DFT results

formula  space group  functional  result  lab value
ScUO₄  P2₁/c  r2SCAN+U  maximum integrated spin magnetization within an atomic sphere 0.89 μB; relative energy of the lowest-lying non-altermagnetic spin structure (lowest altermagnet taken as zero) -0.4 meV per magnetic atom  -
RbU2O6  Imma  r2SCAN+U  formation enthalpy -3.15 eV per atom  -
TaFeNiPt  Pmmm  DFT-r2SCAN  avg. Im ε_inter for λ from 800 to 2500 nm 43  -
Y₃SbO₃  C2/m  DFT-r2SCAN  stiffness coefficient c46 1.8 GPa  -
Cs₂Rb₂V₂O₇  C2/m  DFT-r2SCAN  ⟨V_Bader⟩(Cs) 34.0 Å^3; ⟨V_Bader⟩(Rb) 26.0 Å^3; ⟨V_Bader⟩(V) 7.7 Å^3; ⟨V_Bader⟩(O) 18.5 Å^3  -
Eu₃CdO  Pm3̄m  r2SCAN+rVV10  EFG tensor eigenvalue V_zz for Eu -20.2 ×10²¹ V/m²; Eu-site field-gradient asymmetry parameter 0.00; magnitude of C_Q(Eu) 441 MHz; maximum europium nuclear quadrupole resonance (NQR) frequency 132 MHz; EFG tensor eigenvalue V_zz for Cd 0.00 ×10²¹ V/m²; EFG tensor eigenvalue V_zz for O 0.00 ×10²¹ V/m²  -
ZrCoGa₂  I4mm  DFT-r2SCAN  formation enthalpy -0.51 eV per atom  -
C12H16F6O6  P21212  r2SCAN+rVV10 shifted to the HSE06 gap  direct absorption onset at α = 1 μm⁻¹ 7.13 eV; theoretical absorption onset relative to the band gap 0.05 eV; direct absorption onset at α = 10 μm⁻¹ 7.36 eV; optical absorption coefficient for vertical transitions at a wavelength of 589 nm 0.00 per μm; theoretical maximum power conversion efficiency of a 0.5 μm thick solar cell from direct absorption 0.0 %  -
AgAsSe₂  R3̄  r2SCAN+rVV10  electron effective mass 0.74 mₑ  -
Sr₂FeNpO₆  P2₁/c  r2SCAN+U shifted to the HSE06 gap  theoretical absorption onset relative to the band gap 0.58 eV; direct absorption onset at α = 10 μm⁻¹ 2.52 eV; optical absorption coefficient for vertical transitions at a wavelength of 589 nm 0.00 per μm; theoretical maximum power conversion efficiency of a 0.5 μm thick solar cell from direct absorption 9.1 %  -
ScHf₃Pt₁₂  P4/mmm  DFT-r2SCAN  absorption cross section per particle volume (C_abs/V) for a small sphere immersed in water, 400 to 700 nm 6.8 μm²/μm³; absorption cross section per particle volume (C_abs/V) for a small sphere immersed in water, 700 to 1350 nm 1.9 μm²/μm³  -
CaPd₃Au₂  P6/mmm  DFT-r2SCAN  optical dielectric constant (real part, 633 nm) -8.6; optical dielectric constant (imaginary part, 633 nm) 20  -
Na3Sc2RhO6  C2/m  DFT-HSE06  theoretical min. direct gap 4.08 eV; theoretical fundamental gap including spin–orbit effects 3.96 eV  -
β-NaLiSO₄  P31c  DFT-r2SCAN  modulus of rigidity 25.4 GPa; Young's modulus 64.1 GPa; Poisson's ratio 0.26; crystallographic density D_x 2.55 g cm⁻³; B 43.5 GPa; universal anisotropy 0.21  density 2.54 g/cm³ (hexagonal)
Hg₃Te₂Cl₂  I2₁3  r2SCAN + spin-orbit coupling  spin splitting of the valence band 19 meV; VB spin-splitting coefficient α 0.18 eV Å; spin splitting of the conduction band 19 meV  -
BaMg₅Cu₂  Immm  DFT-r2SCAN  closest Mg–Cu contact distance 2.62 Å; closest Ba–Cu contact distance 3.49 Å  -